Computed values

Calculations on an ordered monolayer of the aminosilane C15H35NOSi (O-H* + R-SiMe2(NMe2) → O-SiMe2R* + HNMe2, R = 11-hydroxyundecyl) on 4H-SiC(0001), with one OH on each top Si atom with r²SCAN+rVV10 on rev-vdW-DF2 geometries (remark: this kind of calculation missed its lab check; on the hexagonally stacked one of this polytype's two terraces; at one density or more, the reference surface relaxed to a lower form) yield a grafting density σ with minimum energy per molecule (σ = 2.04, 2.44 or 3.05) of 2.04 molecules/nm².
With r²SCAN with a full core hole, we obtain for the mean spectrum of 8 random O atoms in amorphous InGaO_x (In/Ga = 1/5) (quenched structure 3, no defects, broadening of 1 eV, energy axis shifted so the ZnO peak matches experiment) (remark: not checked against measurements; a learned potential made the glass) an O K-edge σ$_{abs}$ at peak 1 of 2 of 1.11 Mb and a cross section at the 2nd of 2 maxima in the O K-edge NEXAFS of 0.84 Mb.